Calculated properties

| Compound | Space group | Case | Functional | Remark | Result |
|---|---|---|---|---|---|
| YAl2CNO | R-3m, No. 166 | - | MACE-MPA-0 (machine-learned potential) | without LO-TO splitting | maximum zone-center phonon frequency (no LO-TO splitting) 713 cm-1 |
| BaGa2SeSTe2 | Ama2, No. 40 | - | PET-MAD-S 1.6 (machine-learned potential) | - | V/N 32.1 Å^3/atom |
| LaSc2H3At6 | Cm, No. 8 | - | r2SCAN+D3(BJ) | - | ⟨d⟩ from the H site to its 3 NNs 2.321 angstrom |
| CuSi2P3 | Imm2, No. 44 | at 6 gigapascals | DFT-PBEsol | - | V/N 16.8 Å^3/atom |
| ScW5 | Cmmm | - | hybrid DFT (HSE06) | - | DOS near EF (about ±0.2 eV) 0.519 states/eV per atom; G_VRH 79.63 GPa; modulus of elasticity (Hill average) 216.2 GPa; Poisson's ratio (Hill) 0.358; polycrystalline longitudinal sound velocity 4.689 km/s; transverse elastic wave velocity in the polycrystal 2.207 km/s |
| PbHg2TeSSe | P21, No. 4 | - | HLE17 | - | direction-averaged hole mass mh (harmonic mean) 1.450 mₑ |
| SrGaAlSe4 | P4/nbm, No. 125 | - | DFT-PBEsol | without LO-TO splitting | maximum zone-center phonon frequency (no LO-TO splitting) 394 cm-1 |
| ordered In0.2Al0.8P | Imm2, No. 44 | - | DFT-PBEsol | doubtful | electron effective mass m* 0.34 mₑ |